{"compound": "SnAlF₅", "space_group": "Immm, No. 71", "method": "r2SCAN", "onset of strong absorption (10 per μm) [eV]": 4.510, "reflectance at 589 nm [%]": 5.964, "refractive index at 589 nm": 1.646, "extinction coefficient at 589 nm": 0.000, "refractive index at 193 nm": 1.762, "extinction coefficient at 193 nm": 0.788}
{"compound": "ZrCoGe", "space_group": "Pnma, No. 62", "system": "-1% uniaxial strain along [010]", "method": "PET-OMAD-S (machine-learned potential)", "volume [Å³/atom]": 15}